DFT results

1. splitting of surface-bound CHCHNH into surface-bound CHCHN and one hydrogen adatom on the nickel/silicon-terminated (010) face of NiSi (b the shortest axis, c the longest): rev-vdW-DF2 N-H bond length in the transition state (breaking bond) 1.50 Å, magnitude of the imaginary vibrational wavenumber at the saddle point, slab kept rigid 1285 cm-1, net adsorbate charge at the transition state from Bader analysis -1.81 e, ZPE correction to the forward barrier -0.20 eV
2. reaction Hf(NH3)(Cp)* → Hf(NH2)(Cp)* + H* on Hf/N-terminated HfN(100): rev-vdW-DF2 (remark: the barrier may be too low, as DFT didn't follow the whole path) N-H bond length in the transition state (breaking bond) 1.22 Å, magnitude of the imaginary vibrational wavenumber at the saddle point, slab kept rigid 1027 cm-1, net adsorbate charge at the transition state from Bader analysis 0.02 e, ZPE correction to the forward barrier -0.15 eV